DFT results

In the lab, Sc4Co7Ge6 (Im-3m) shows a = 7.85 Å (U4Re7Si6 type). According to LDA, Sc4Co7Ge6 (space group Im-3m) has a lattice constant a of 7.660 Å, a density of 7.596 g/cm³, a mean distance to the nearest neighbour of 2.457 Å, a shortest distance from Ge to its first shell of neighbours of 2.376 Å and a longest distance from Ge to its first shell of neighbours of 2.424 Å.
At the GGA-PBEsol level, trigonal ordered W0.5Mo0.5Al5 (space group P312) shows a lattice constant a of 4.882 Å, a lattice constant c of 8.837 Å, a density of 5.003 g/cm³, a mean distance to the nearest neighbour of 2.739 Å, a shortest distance from W to its first shell of neighbours of 2.739 Å and a longest distance from W to its first shell of neighbours of 2.819 Å.
According to PBE+D3(BJ), trigonal Hf2SSe2Te (space group P3m1) (P3m1 ordering, 40% unlike pairs) has a lattice constant a of 3.709 Å, a lattice constant c of 12.36 Å, a density of 7.607 g/cm³ and a mean distance to the nearest neighbour of 2.655 Å.
At the GGA-PBE level, rhombohedral InAlO3 (space group R3c) (+1.5% (0001) biaxial strain) shows a lattice constant a of 5.277 Å, a lattice constant c of 13.38 Å, a density of 5.860 g/cm³, a mean distance to the nearest neighbour of 1.967 Å, a shortest distance from O to its first shell of neighbours of 1.922 Å and a longest distance from O to its first shell of neighbours of 2.314 Å.